compound  symmetry  case  theory  remark  substitution energy [eV]
double perovskite GeLa<sub>2</sub>MgO<sub>6</sub>  -  Zr-on-La substitution, on 1 of 6 sublattice sites  r²SCAN+D3(BJ)  -  3.62
triclinic CdHgSe<sub>2</sub>  P1  Al-on-Hg substitution (site 1 of 2), on 1 of 8 sublattice sites  TM  doubtful: it includes the strain energy of another functional's geometry  -1.01
cubic Co<sub>3</sub>V  Pm-3m  W-on-Co substitution, on 1 of 24 sublattice sites  N12  -  1.03
LaPdGaAl  R3m  Ge substituting for Ga, 1 in 8  HSE06  doubtful: it includes the strain energy of another functional's geometry  -0.38